First-principles data

DFT-PBEsol run on YScAl2N4 in Pmm2, No. 25 finished: maximum first-shell N–neighbour separation r_max = 2.335 angstrom
DFT-PBE run on ordered Hf0.5Zr0.5N in C2/m, No. 12, uniaxial strain ε = +1.5% along [001] finished: maximum first-shell N–neighbour separation r_max = 2.334 angstrom, average lateral strain = -0.301 %
DFT-r2SCAN run on HfTi5C3N3 in Cm, No. 8, +1.2% (100) biaxial strain finished: maximum first-shell N–neighbour separation r_max = 2.232 angstrom, strain along the (100) plane normal = -0.554 %
DFT-r2SCAN run on Ta2Nb3C2N3 in Amm2, +2.4% biaxial strain in the (001) plane finished: maximum first-shell N–neighbour separation r_max = 2.292 angstrom, strain along the (001) plane normal = -1.353 %
DFT-r2SCAN run on ordered In0.25Al0.75N in Cm, No. 8, uniaxial strain ε = -1.5% along [010] finished: maximum first-shell N–neighbour separation r_max = 2.119 angstrom, average lateral strain = 0.369 %
DFT-r2SCAN run on NbTi5C2N2 in C2, No. 5, +2% (001) biaxial strain finished: maximum first-shell N–neighbour separation r_max = 2.169 angstrom, strain along the (001) plane normal = -1.241 %
DFT-PBE run on Ta3N5 in Cmcm, -2.4% biaxial strain in the (001) plane finished: maximum first-shell N–neighbour separation r_max = 2.248 angstrom, strain along the (001) plane normal = 2.022 %
DFT-r2SCAN run on ordered Si0.5Ge2.5N4 in Pm, No. 6, uniaxial strain ε = +0.75% along [001] finished: maximum first-shell N–neighbour separation r_max = 1.875 angstrom, average lateral strain = -0.209 %
rev-vdW-DF2 run on AlBN2 in C2/m, No. 12, at 3 gigapascals finished: maximum first-shell N–neighbour separation r_max = 1.547 angstrom, ΔV/V = -8.204 %
DFT-PBE run on ordered Ga0.25In0.75N in Pm, No. 6, -1% (001) biaxial strain finished: maximum first-shell N–neighbour separation r_max = 2.226 angstrom, strain along the (001) plane normal = 0.800 %
DFT-r2SCAN run on Hf3Nb4C3N4 in Cm, No. 8, uniaxial strain ε = +0.5% along [010] finished: maximum first-shell N–neighbour separation r_max = 2.359 angstrom, average lateral strain = -0.122 %
DFT-PBEsol run on GeSn2N4 in P2_1/m, No. 11, uniaxial strain ε = -2% along [001] finished: maximum first-shell N–neighbour separation r_max = 2.056 angstrom, average lateral strain = 0.683 %